According to transition-state theory on optB88-vdW//r²SCAN+rVV10, MoOCl4 adsorbed on OH-terminated amorphous Ta2O5 (4.7 OH nm⁻²) (in-plane cell area 1.27 nm²) (remark: not checked against measurements; includes a surface proton's move; one patch of a glass that a learned potential made; the slab has a lower form) has an activation energy for molecular desorption from the Arrhenius equation at 250 °C of 1.53 eV, a log10 of the rate constant for non-dissociative desorption in s⁻¹ at 150 °C of -0.9, a log10 of the rate constant for non-dissociative desorption in s⁻¹ at 250 °C of 2.6, a log10 of the rate constant for non-dissociative desorption in s⁻¹ at 350 °C of 5.0 and a log10 of the rate constant for non-dissociative desorption in s⁻¹ at 450 °C of 6.7. At the transition-state theory on optB88-vdW//r²SCAN+rVV10 level, dimethylbis(methylcyclopentadienyl)hafnium adsorbed on a full inhibitor layer of (dimethylamino)trimethylsilane (bound by SiMe3(NMe2) + H* → SiC3H9* + C2H7N; 2.5 per nm²), less one molecule per cell, on OH-terminated amorphous HfO2 (6.7 OH nm⁻²) (in-plane cell area 1.19 nm²) (remark: not checked against measurements; one patch of a glass that a learned potential made; with estimated vibrations) shows an activation energy for molecular desorption from the Arrhenius equation at 250 °C of 1.21 eV, a log10 of the rate constant for non-dissociative desorption in s⁻¹ at 150 °C of 3.9, a log10 of the rate constant for non-dissociative desorption in s⁻¹ at 250 °C of 6.7 and a log10 of the rate constant for non-dissociative desorption in s⁻¹ at 350 °C of 8.6. At the transition-state theory on optB88-vdW//r²SCAN+rVV10 level, aniline adsorbed on W(110), with half a layer of O in threefold hollows (2×1) (1.13 nm² cell) (remark: not checked against measurements) shows an activation energy for molecular desorption from the Arrhenius equation at 250 °C of 1.18 eV, a log10 of the rate constant for non-dissociative desorption in s⁻¹ at 150 °C of 3.9, a log10 of the rate constant for non-dissociative desorption in s⁻¹ at 250 °C of 6.6, a log10 of the rate constant for non-dissociative desorption in s⁻¹ at 350 °C of 8.4 and a log10 of the rate constant for non-dissociative desorption in s⁻¹ at 450 °C of 9.7. According to transition-state theory on optB88-vdW//r²SCAN+rVV10, MoCl5 adsorbed on a full inhibitor layer of pyridine (bound by pyridine → pyridine*; 2.5 per nm²) on bare Ru(0001) (1.57 nm² cell) (remark: not checked against measurements; with estimated vibrations) has an activation energy for molecular desorption from the Arrhenius equation at 400 °C of 1.56 eV, a log10 of the rate constant for non-dissociative desorption in s⁻¹ at 250 °C of 3.6, a log10 of the rate constant for non-dissociative desorption in s⁻¹ at 400 °C of 6.9 and a log10 of the rate constant for non-dissociative desorption in s⁻¹ at 550 °C of 9.1. At the transition-state theory on r²SCAN+rVV10 level, HfCl4 adsorbed on a full inhibitor layer of butanoic acid (bound by nPrCOOH + NH2* → C4H7O2* + NH3; 4.3 per nm²) on amorphous Si3N4 film surface with NH2 and NH site densities of 4.3 and 4.3 nm⁻², respectively (in-plane cell area 1.16 nm²) (remark: not checked against measurements; one patch of a glass that a learned potential made; the slab has a lower form; with estimated vibrations) shows an activation energy for molecular desorption from the Arrhenius equation at 250 °C of 1.20 eV, a log10(A_des / s⁻¹) for molecular desorption at 250 °C of 18.8, a log10 of the rate constant for non-dissociative desorption in s⁻¹ at 150 °C of 4.5, a log10 of the rate constant for non-dissociative desorption in s⁻¹ at 250 °C of 7.2 and a log10 of the rate constant for non-dissociative desorption in s⁻¹ at 350 °C of 9.1. At the transition-state theory on HSE06-D3(BJ)//r²SCAN+rVV10 level, HfCl4 adsorbed on a full inhibitor layer of HCOOH (bound by HCOOH + OH* → CHO2* + H2O; 4.1 per nm²), less one molecule per cell, on OH-terminated amorphous SiO2 (4.1 OH nm⁻²) (in-plane cell area 1.45 nm²) (remark: not checked against measurements; one patch of a glass that a learned potential made; the slab has a lower form; with estimated vibrations) shows an activation energy for molecular desorption from the Arrhenius equation at 250 °C of 1.08 eV, a log10 of the rate constant for non-dissociative desorption in s⁻¹ at 150 °C of 4.9, a log10 of the rate constant for non-dissociative desorption in s⁻¹ at 250 °C of 7.4 and a log10 of the rate constant for non-dissociative desorption in s⁻¹ at 350 °C of 9.1. According to transition-state theory on ωB97M-V//r²SCAN+rVV10, HfCl4 adsorbed on 4H-SiC(0001), with one OH on each top Si atom (0.98 nm² cell) (remark: not checked against measurements; on the hexagonally stacked one of this polytype's two terraces) has an activation energy for molecular desorption from the Arrhenius equation at 250 °C of 1.22 eV, a log10 of the rate constant for non-dissociative desorption in s⁻¹ at 150 °C of 3.5, a log10 of the rate constant for non-dissociative desorption in s⁻¹ at 250 °C of 6.3, a log10 of the rate constant for non-dissociative desorption in s⁻¹ at 350 °C of 8.2 and a log10 of the rate constant for non-dissociative desorption in s⁻¹ at 450 °C of 9.5. At the transition-state theory on r²SCAN+rVV10 level, MoO2Cl2 adsorbed on a full inhibitor layer of ethanol (bound by EtOH → C2H5O* + ½ H2; 5.4 per nm²), less one molecule per cell, on clean (0001) surface of cobalt (in-plane cell area 1.47 nm²) (remark: not checked against measurements; the reference layer relaxed to a lower form; with estimated vibrations) shows an activation energy for molecular desorption from the Arrhenius equation at 400 °C of 2.37 eV, a log10(A_des / s⁻¹) for molecular desorption at 400 °C of 17.2, a log10 of the rate constant for non-dissociative desorption in s⁻¹ at 250 °C of -5.6, a log10 of the rate constant for non-dissociative desorption in s⁻¹ at 400 °C of -0.5 and a log10 of the rate constant for non-dissociative desorption in s⁻¹ at 550 °C of 2.7. At the transition-state theory on r²SCAN+rVV10 level, Hf(NO3)4 adsorbed on OH-terminated amorphous TiO2 (4.1 OH nm⁻²) (in-plane cell area 1.46 nm²) (remark: not checked against measurements; one patch of a glass that a learned potential made) shows an activation energy for molecular desorption from the Arrhenius equation at 250 °C of 1.70 eV, a log10(A_des / s⁻¹) for molecular desorption at 250 °C of 20.0, a log10 of the rate constant for non-dissociative desorption in s⁻¹ at 150 °C of -0.2, a log10 of the rate constant for non-dissociative desorption in s⁻¹ at 250 °C of 3.7, a log10 of the rate constant for non-dissociative desorption in s⁻¹ at 350 °C of 6.3 and a log10 of the rate constant for non-dissociative desorption in s⁻¹ at 450 °C of 8.2. At the transition-state theory on rev-vdW-DF2//r²SCAN+rVV10 level, MoOCl4 adsorbed on a full inhibitor layer of acetylacetone (enol) (bound by Hacac + OH* → C5H7O2* + H2O; 3.6 per nm²), less one molecule per cell, on OH-terminated amorphous Al2O3 (7.2 OH nm⁻²) (in-plane cell area 1.11 nm²) (remark: not checked against measurements; a better pose may have been missed; one patch of a glass that a learned potential made; the slab has a lower form; with estimated vibrations) shows an activation energy for molecular desorption from the Arrhenius equation at 400 °C of 0.51 eV, a log10 of the rate constant for non-dissociative desorption in s⁻¹ at 250 °C of 11.6 and a log10 of the rate constant for non-dissociative desorption in s⁻¹ at 400 °C of 12.7. According to transition-state theory on optB88-vdW//r²SCAN+rVV10, benzoic acid adsorbed on bare TiN(100) slab (in-plane cell area 1.16 nm²) (remark: not checked against measurements) has an activation energy for molecular desorption from the Arrhenius equation at 250 °C of 1.61 eV, a log10 of the rate constant for non-dissociative desorption in s⁻¹ at 150 °C of -0.6, a log10 of the rate constant for non-dissociative desorption in s⁻¹ at 250 °C of 3.1, a log10 of the rate constant for non-dissociative desorption in s⁻¹ at 350 °C of 5.5 and a log10 of the rate constant for non-dissociative desorption in s⁻¹ at 450 °C of 7.3. At the transition-state theory on optB88-vdW//r²SCAN+rVV10 level, H2O adsorbed on a full inhibitor layer of trimethoxy(propyl)silane (bound by Si(nPr)(OMe)3 → SiC5H13O2* + CH2O* + ½ H2; 2.0 per nm²) on bare Mo(110) (1.54 nm² cell) (remark: r2SCAN+rVV10 missed its lab check on layers' densities and losses) shows an activation energy for molecular desorption from the Arrhenius equation at 250 °C of 0.38 eV, a log10 of the rate constant for non-dissociative desorption in s⁻¹ at 150 °C of 11.9 and a log10 of the rate constant for non-dissociative desorption in s⁻¹ at 250 °C of 12.8. At the transition-state theory on rev-vdW-DF2//r²SCAN+rVV10 level, (cyclopentadienyl)trimethoxohafnium adsorbed on amorphous MoO3 with 4.1 OH/nm² (model of the native oxide on Mo) (in-plane cell area 1.46 nm²) (remark: not checked against measurements; includes a rearrangement of the surface; one patch of a glass that a learned potential made) shows an activation energy for molecular desorption from the Arrhenius equation at 250 °C of 1.61 eV, a log10 of the rate constant for non-dissociative desorption in s⁻¹ at 150 °C of 3.3, a log10 of the rate constant for non-dissociative desorption in s⁻¹ at 250 °C of 6.9, a log10 of the rate constant for non-dissociative desorption in s⁻¹ at 350 °C of 9.4 and a log10 of the rate constant for non-dissociative desorption in s⁻¹ at 450 °C of 11.2. According to transition-state theory on r²SCAN+rVV10, MoO2Cl2 adsorbed on a full inhibitor layer of bis(dimethylamino)dimethylsilane (bound by SiMe2(NMe2)2 → SiC6H17N2* + ½ H2; 1.2 per nm²) on clean (111) surface of platinum (in-plane cell area 1.67 nm²) (remark: not checked against measurements; with estimated vibrations) has an activation energy for molecular desorption from the Arrhenius equation at 400 °C of 1.61 eV, a log10(A_des / s⁻¹) for molecular desorption at 400 °C of 17.4, a log10 of the rate constant for non-dissociative desorption in s⁻¹ at 250 °C of 1.8, a log10 of the rate constant for non-dissociative desorption in s⁻¹ at 400 °C of 5.3 and a log10 of the rate constant for non-dissociative desorption in s⁻¹ at 550 °C of 7.5. According to transition-state theory on rev-vdW-DF2//r²SCAN+rVV10, tricarbonyl(trimethylenemethane)ruthenium adsorbed on a full inhibitor layer of acetylacetone (enol) (bound by Hacac → C5H7O2* + H*; 2.6 per nm²), less one molecule per cell, on bare C54-TiSi2(001) slab (in-plane cell area 1.57 nm²) (remark: not checked against measurements; the slab has a lower form; with estimated vibrations) has an activation energy for molecular desorption from the Arrhenius equation at 250 °C of 1.45 eV, a log10 of the rate constant for non-dissociative desorption in s⁻¹ at 150 °C of 2.0, a log10 of the rate constant for non-dissociative desorption in s⁻¹ at 250 °C of 5.3 and a log10 of the rate constant for non-dissociative desorption in s⁻¹ at 350 °C of 7.5. According to transition-state theory on HSE06-D3(BJ)//r²SCAN+rVV10, MoO2Cl2 adsorbed on a full inhibitor layer of bis(dimethylamino)dimethylsilane (bound by SiMe2(NMe2)2 + 2 H* → SiC4H13N* + C2H7N; 2.0 per nm²) on a-WO3 surface (4.1 OH nm⁻²) representing the native oxide of tungsten (in-plane cell area 1.46 nm²) (remark: not checked against measurements; one patch of a glass that a learned potential made; other bonds change too; with estimated vibrations) has an activation energy for molecular desorption from the Arrhenius equation at 400 °C of 0.87 eV, a log10 of the rate constant for non-dissociative desorption in s⁻¹ at 250 °C of 9.3, a log10 of the rate constant for non-dissociative desorption in s⁻¹ at 400 °C of 11.2 and a log10 of the rate constant for non-dissociative desorption in s⁻¹ at 550 °C of 12.4. At the transition-state theory on rev-vdW-DF2//r²SCAN+rVV10 level, MoF6 adsorbed on AlN(0001) with 3/4 ML NH2 and 1/4 ML NH3 on the top-layer Al atoms (in-plane cell area 1.00 nm²) (remark: not checked against measurements; includes a surface proton's move; the polar slab has an unscreened field) shows an activation energy for molecular desorption from the Arrhenius equation at 250 °C of 1.05 eV, a log10 of the rate constant for non-dissociative desorption in s⁻¹ at 150 °C of 6.8, a log10 of the rate constant for non-dissociative desorption in s⁻¹ at 250 °C of 9.2, a log10 of the rate constant for non-dissociative desorption in s⁻¹ at 350 °C of 10.8 and a log10 of the rate constant for non-dissociative desorption in s⁻¹ at 450 °C of 12.0. According to transition-state theory on optB88-vdW//r²SCAN+rVV10, Hf(NO3)4 adsorbed on Cu2O(100) with bridging OH at an areal density of 5.6/nm², standing in for copper's native oxide (in-plane cell area 1.43 nm²) (remark: not checked against measurements) has an activation energy for molecular desorption from the Arrhenius equation at 250 °C of 1.61 eV, a log10 of the rate constant for non-dissociative desorption in s⁻¹ at 150 °C of 0.5, a log10 of the rate constant for non-dissociative desorption in s⁻¹ at 250 °C of 4.1, a log10 of the rate constant for non-dissociative desorption in s⁻¹ at 350 °C of 6.6 and a log10 of the rate constant for non-dissociative desorption in s⁻¹ at 450 °C of 8.4. According to transition-state theory on rev-vdW-DF2//r²SCAN+rVV10, H2O adsorbed on a full inhibitor layer of butanal (bound by butanal + H* → C4H9O*; 3.0 per nm²) on hydroxylated m-ZrO2(-111) with 4.5 bridging OH/nm² (in-plane cell area 1.33 nm²) (remark: r2SCAN+rVV10 missed its lab check on layers' densities and losses) has an activation energy for molecular desorption from the Arrhenius equation at 250 °C of 1.07 eV, a log10 of the rate constant for non-dissociative desorption in s⁻¹ at 150 °C of 4.1, a log10 of the rate constant for non-dissociative desorption in s⁻¹ at 250 °C of 6.5, a log10 of the rate constant for non-dissociative desorption in s⁻¹ at 350 °C of 8.2 and a log10 of the rate constant for non-dissociative desorption in s⁻¹ at 450 °C of 9.3.